Calculations on aniline adsorbed on TiN(111), with a full layer of O in the places of the next N (coverage 1.08 per nm², intact) with r²SCAN+rVV10 (remark: an idealized termination; a bond of the surface opens) yield a shortest C(adsorbate)-Ti(surface) bond length of 2.45 Å, a N-H(ads)···O hydrogen bond length (shortest, H···O) of 2.24 Å, a largest change in C-N bond length on adsorption of -0.043 Å and a largest Δd(C-C) on adsorption of 0.018 Å.